Simulation summary

1. alpha-OSn (space group P4/nmm): r2SCAN+rVV10 unit-cell parameter a 3.793 Å, lattice constant c 4.764 Å; vs experiment: a = 3.802, c = 4.836 Å (litharge type (B10), 299 K)